Crystal & Case & Theory & WBI of the Zr–O bond to the leaving group & Partial charge on the central Zr from IAO population analysis [e] & q_IAO(leaving O) [e] \\
\hline
second transition state for Zr–O bond breaking in ZrO₂ wet etching by aqueous F⁻ (cluster model Zr(OH)₃-OZr(OH)₃) & 2 further explicit waters, etchant at 1 mol/L, a path on which the metal first binds the new group; at this point: H transfer & ωB97M-V/SMD//B3LYP-D4 & 0.74 & 1.80 & -0.89 \\